Simulation summary

| formula | symmetry | system | observed | theory | remark | result |
|---|---|---|---|---|---|---|
| Ti2Nb3N5 | C2/m | (010) surface, 6.5 Å film | - | HSEsol | - | density of states N(E) averaged over approximately EF ± 0.2 eV 0.330 states/eV per atom |
| Ruddlesden–Popper Sr3Ti2O7 | - | - | band gap = 3.2 eV (layered perovskite) | HSE | - | calculated max. energy gap near EF 3.411 eV; calculated energy of the lowest unoccupied state relative to the highest occupied state 3.411 eV |
| TaTi2SiC4 | P3m1, #156 | N_C defect (next to 3 Si and 1 Ta), 1/16 substitution | - | r²SCAN | - | density of states N(E) averaged over approximately EF ± 0.4 eV 0.218 states/eV per atom |
| Cd3Zn2TeSe4 | Cm, #8 | - | - | GAM | - | electron effective mass m* 0.06 mₑ |
| Sc4AgAl3 | Pmmm, #47 | Zr_Sc defect (next to 8 Al), 1/16 substitution | - | r²SCAN | - | substitution energy E_sub 0.30 eV |
| YScInN3 | C2, #5 | neutral V_In defect (site 2 of 2), cell size N_atoms = 48 | - | r²SCAN | - | avg. 1NN radial relaxation around the defect (+ outward, − inward) 0.162 Å; largest host-atom relaxation distance 0.178 Å |
| Sc6Ru5Co | Immm, #71 | (001) facet, thickness t = 20.0 Å | - | HISS | doubtful: it includes the strain energy of another functional's geometry | surface energy 2.20 J m⁻² |
| MnAuCuAl | F-43m, #216 | (110) facet, thickness t = 8.6 Å | - | GGA-PBEsol | - | ⟨dNN⟩ 2.607 Å; vertical distance between the film's topmost and bottommost nuclei 6.722 Å; min. internuclear distance 2.571 Å |